Calculated properties

r2SCAN ΔSCF on r2SCAN+rVV10 geometries gives a surface Ir atom (bonded to 9 Ir, and to Br and Ti of the adsorbate; 0.1 Å above the adsorbate-free surface's top heavy atom; one of 3 alike) beside intact adsorbed TiBr4 on uncovered (111) face of iridium (surface coverage 0.98 nm⁻²) (remark: its lab check passed, but had no case like this) an Ir 4f7/2 binding energy (referenced to the Fermi level, calibrated to one measured line) of 60.55 eV, an Ir 4f7/2 core-level shift with respect to the substrate line of -0.26 eV, an initial-state component of the Ir 4f7/2 binding energy shift with respect to the substrate line of -0.30 eV and a screening component of the substrate-referenced iridium 4f7/2 binding-energy shift of 0.04 eV.